Crystal & Case & Method & Remark & Core-level Ir 4f7/2 binding energy (from the Fermi level, calibrated to one measured line) [eV] & Core-level Ir 4f7/2 binding-energy shift (relative to the substrate's own line) [eV] & Initial-state part of the Ir 4f7/2 shift (relative to the substrate's own line) [eV] & Final-state (screening) part of the Ir 4f7/2 shift (relative to the substrate's own line) [eV] \\
\hline
O-covered Ir(111) (0.25 ML, fcc sites, 2×2) & surface Ir atom (bonded to H and 9 Ir, and to Si of the adsorbate; 1.1 Å below the adsorbate-free surface's top heavy atom; one of 4 alike) beside reacted Si2H6 (split into HOSi (with O from the slab, on Ir), 4 × H (on Ir) and SiH (on Ir and O)), surface coverage 0.98 nm⁻² & r2SCAN ΔSCF on r2SCAN+rVV10 geometries & its lab check passed, but had no case like this; other products may be lower & 60.73 & -0.07 & -0.40 & 0.33 \\